Computed values

We ran HSE06 on C<sub>N</sub>-Si<sub>B</sub> in hexagonal BN (at the measured lattice, charge +1, spin 1/2, about Cs symmetry, nucleus: B with 2 N at 1.43 to 1.44 Å and 1 C at 1.51 Å, 1.51 Å from the atom with the most spin, mean of 2 alike) (remark: in a test radical the isotropic part was over 25% off the all-electron value) and found that its isotropic hyperfine parameter a for ¹¹B is -20.2 MHz and its b(¹¹B) (A∥ = a + 2b) is 2.31 MHz.